DFT results

H-transfer step from adsorbed CH2CCH2 to the Ir(211) surface, CH2CCH2* → CH2CCH* + H*
functional: harmonic transition-state theory on optB88-vdW//rev-vdW-DF2
remark: the same calculation in rev-vdW-DF2 missed its lab check on barriers
log10 of the forward rate constant in s⁻¹ at 200 °C: 6.4
log10 of the forward rate constant in s⁻¹ at 300 °C: 7.5
log10 of the forward rate constant in s⁻¹ at 400 °C: 8.3
log₁₀(k_−1/s⁻¹), reverse step, per site with θ = 1 for each reacting adsorbate, T = 300 °C: 3.8
reactive sticking coefficient at 300 °C (log10): 0.0

bare W(110) surface, surface W atom (bonded to 10 W, and to F and W of the adsorbate; level with the adsorbate-free surface's top heavy atom; one of 2 alike) beside the adsorbed product of the step WF6 → WF5* + F*, adsorbed at an areal density of 0.88/nm²
functional: r2SCAN on r2SCAN+rVV10 geometries
remark: the product may have lower forms
Bader charge on W in the ground state: 0.21 e
Bader atomic charge q(W) in the core-hole final state, hole charge counted: -0.40 e

α-cristobalite SiO2(101) with single silanols (one OH per surface Si) at 4.9 per nm², reaction O-H* + Si(nPr)Cl3 → O-Si(nPr)Cl2* + HCl (first ligand exchange), lateral cell area of 1.63 nm²
functional: transition-state theory on HSE06-D3(BJ)//r2SCAN+rVV10
remark: r2SCAN+rVV10 missed its lab check on barriers; a higher saddle may lie on the way
log rate (base 10, s⁻¹ per free site) with the gas at 1 Torr as the initial state, at 100 °C: -4.0
log rate (base 10, s⁻¹ per free site) with the gas at 1 Torr as the initial state, at 200 °C: -3.4
log rate (base 10, s⁻¹ per free site) with the gas at 1 Torr as the initial state, at 300 °C: -3.1
log rate (base 10, s⁻¹ per free site) with the gas at 1 Torr as the initial state, at 400 °C: -2.8
log10 k_ads→TS (k in s⁻¹) at 100 °C: -0.2
log10 k_ads→TS (k in s⁻¹) at 200 °C: 2.2

silicon-I, H_i–Zn_Si center, charge 0, C1 but nearly Cs symmetry, local vibrational mode: the 2nd highest of 2, a bend or wag of H across its bonds to Si and Zn
functional: DFT-r2SCAN
remark: a nearby empty level may soften the modes too much; less sure, as it changed much in a smaller cell
mode frequency (harmonic): 554 cm⁻¹
wavenumber ν̃ in the harmonic approximation (Si-30 replacing one Si-28 atom 1.49 Å away from the defect's H): 550 cm⁻¹

Ru (P63/mmc), interstitial C, most stable site, C next to 6 Ru, C taken from CH4 with release of H2
functional: DFT-r2SCAN
remark: this method missed its lab check on heats of solution
heat of solution without zero-point correction: 2.98 eV
solution energy E_sol including zero-point energy: 2.43 eV

low-density non-crystalline InGaZnO4 (mass density 5.24 g/cm³), 10 non-hydroxyl O atoms (those within 4 Å of the defect) at interstitial H (charge +1; as a hydroxyl; nearest metals Ga at 2.4 Å, Ga at 2.5 Å, Ga at 2.5 Å, Ga at 2.6 Å and Zn at 2.8 Å)
functional: DFT-r2SCAN
remark: not checked against measurements; a learned potential made the glass; without the cell's charged background, about 0.2 eV higher per unit of positive charge
average initial-state O 1s core-level binding energy shift relative to the same atoms in the defect-free structure: 0.20 eV

amorphous In-Ga-O with In:Ga = 2:1, Ga atom (neighbours O at 1.81, 1.82 and 1.84 Å; nearest metal In at 3.20 Å; 1.93 Å from the defect) with the most spin in its sphere at an O vacancy (charge +1; the missing O was bonded to 2 In and 1 Ga; nearest metals Ga at 1.9 Å, In at 2.0 Å, In at 2.7 Å, In at 3.3 Å and In at 3.5 Å)
functional: HSE06 on r2SCAN geometries
remark: not checked against measurements; a learned potential made the glass; it may ionize in a larger cell; this method's Ga and In couplings were 30 to 70% too small in two measured radicals; the isotropic part lacks core polarization; this form is never the stable one in HSE06
A_iso(⁶⁹Ga): 1134 MHz
smallest-magnitude principal value of the ⁶⁹Ga hyperfine tensor: 1078 MHz
principal ⁶⁹Ga hyperfine coupling constant of intermediate magnitude: 1080 MHz
⁶⁹Ga hyperfine tensor eigenvalue of greatest magnitude: 1243 MHz

4H-silicon carbide, Zr_C, Wyckoff 2a site with 4 Si neighbours, mean distance 1.89 Å, chemical potentials set to the elemental phases
functional: DFT-HSE06
remark: a hybrid suits this metal reservoir poorly; not checked against measurements
formation energy E_f of the defect with charge 0 for a Fermi level at the top of the valence band: 9.42 eV
formation energy E_f of the defect with charge -1 for a Fermi level at the top of the valence band: 12.18 eV

pristine TiN(100) surface, etch step *Ti + *NH2 + HF(g) → *Ti-F + NH3(g) (HF turning NH2 into NH3; once the site has reacted with 2 HF), A = 1.16 nm² per surface cell
functional: r2SCAN+rVV10
remark: not checked against measurements; its electronic state is in doubt
energy of the adsorbed products relative to the separated reactants, before desorption: -2.11 eV
E_des of the gaseous product: 1.47 eV

Al at the Σ5 (210)[001] symmetric tilt grain boundary in bcc Mo, areal solute density 1.13 atoms/nm²
functional: DFT-PBEsol
remark: the same calculation in r2SCAN missed its lab check
segregation energy at the most stable site, relative to the most stable site in bulk Mo (negative = bound): -0.19 eV

bare Al(111), C atom (bonded to 3 H and N; one of 2 alike) of intact adsorbed SiMe3(NMe2), coverage 0.91 per nm²
functional: r2SCAN ΔSCF on r2SCAN+rVV10 geometries
remark: its lab check passed, but had no case like this; the hole is probably overscreened in this small cell
binding energy E_b of the carbon 1s level with respect to the Fermi energy after calibration to one experimental line: 286.46 eV

α-gallium(III) nitride, N_i, charge 0, spin 1/2, about Cs symmetry, nucleus: N with 4 Ga at 1.92 to 1.97 Å, 3.77 Å from the atom with the most spin, mean of 2 alike
functional: DFT-HSE06
principal component of A(¹⁴N) with the smallest absolute value: 3.81 MHz
¹⁴N principal hyperfine coupling constant (middle by magnitude): 3.81 MHz
largest-magnitude principal value of the ¹⁴N hyperfine tensor: 7.71 MHz
part of the ¹⁴N hyperfine constant a_iso due to core-electron spin polarization: -1.14 MHz